First-principles data

PET-OMat-S (machine-learned potential) predicts that Au3NaK2C6 (C2/m) has a speed of sound (shear waves, polycrystal) of 1.855 km s⁻¹ and a Debye temperature from elastic wave velocities of 217.3 K. HSE06 predicts that Nb3HfCN2 (C2) has a N(E) within ~0.4 eV of EF of 0.318 states/eV per atom.